Simulation summary

HI adsorbate on Mo(111) | rev-vdW-DF2 | shortest I–Mo bond length between adsorbate and surface: 2.96 Å | r(I–H) within the adsorbate: 1.75 Å
the reaction Ni(iPr-amd)* → Ni* + iPr-amd* on Ni/Si-terminated NiSi(111), iPr-amd: N,N'-diisopropylacetamidinate | harmonic transition-state theory on optB88-vdW//rev-vdW-DF2 (remark: the same calculation in rev-vdW-DF2 missed its lab check on barriers; DFT didn't follow the whole path) | log10 of the rate constant of the forward reaction in s⁻¹ at 200 °C: 0.2 | log10 of the rate constant of the forward reaction in s⁻¹ at 300 °C: 2.4 | log10 of the rate constant of the forward reaction in s⁻¹ at 400 °C: 3.9 | log10 kb (s⁻¹ per site, unit coverages) at 300 °C: 2.4
low-density amorphous InGaZnO₄ (4.75 g/cm³), Zn atom (bonded to 4 O; 2.71 Å from the defect) at interstitial H (charge -1; as a hydroxyl; nearest metals In at 2.6 Å, Zn at 2.7 Å, In at 2.7 Å, Ga at 3.0 Å and Ga at 3.1 Å) | r2SCAN (remark: not checked against measurements; a learned potential made the glass; metals trap two of the electrons, and in HSE06 such forms are almost never as stable as charge +1; without the cell's charged background, about 0.2 eV higher per unit of positive charge; with the core hole its sign may differ) | initial-state contribution to the Zn 1s binding energy shift from the average over Zn atoms in the defect-free film: 0.40 eV | change in the atom's initial-state Zn 1s binding energy on introducing the defect: 0.06 eV
hydroxylated α-cristobalite SiO₂(101) (single silanols, 4.9 OH/nm²), surface O atom (bonded to Si, and to Zr of the adsorbate; 0.4 Å below the adsorbate-free surface's top heavy atom) beside the adsorbed product of the step Zr-O-H* + Hf(NMe2)4 → Zr-O-Hf(NMe2)3* + HNMe2 (earlier: ZrCl4 binds at O-H and loses Cl as HCl, then H2O replaces the grafted group's Cl with OH, releasing HCl (three times)), coverage 0.61 × 10¹⁴ cm⁻² | HSE06 ΔSCF on r2SCAN+rVV10 geometries (remark: its lab check passed, but had no case like this; the product may have lower forms) | oxygen 1s ionisation energy referred to the adsorbate-free surface's vacuum level after calibration against a single measured line: 536.88 eV | ΔEB(O 1s) relative to the substrate line: -1.08 eV